InGaZnO4 (amorphous), In atom (with a share of the trapped electrons; neighbours O at 2.14, 2.17, 2.18 and 2.23 Å; nearest metal In at 2.70 Å; 1.75 Å from the defect) at an O vacancy (charge 0; the missing O was bonded to 2 In and 1 Zn; nearest metals In at 1.8 Å, In at 1.8 Å, Zn at 2.9 Å, Zn at 3.4 Å and Ga at 3.6 Å) by LAK on r²SCAN geometries (remark: such values missed their lab check, which had only other elements; a learned potential made the glass) -> ¹¹⁵In NMR quadrupolar coupling parameter C_Q -163 MHz, ηQ 0.47